Calculated properties

Formula  Case  Method  Remark  Gibbs energy barrier at 25 °C (largest rise from the reactants or any minimum reached first) [kJ/mol]  Log10 of the Eyring rate per bond in s⁻¹ (25 °C, 1 mol/L of etchant)  Log10 of the second-order Eyring rate constant per bond in L mol⁻¹ s⁻¹ (25 °C, dilute limit)
cleavage of the Si–O bond by aqueous H2PO4⁻ in the Si(OH)3-OSiH3 cluster model of SiO2  microsolvated by 3 extra waters, 1 mol/L etchant, associative route  ωB97M-V/SMD//B3LYP-D4  this method missed its lab check  61.8  2.0  2.0